{"formula": "Ga1 S1 Sb1 Te2", "case": "two-dimensional structure", "xc": "LAK", "remark": "doubtful", "ionization potential [eV]": 5.7}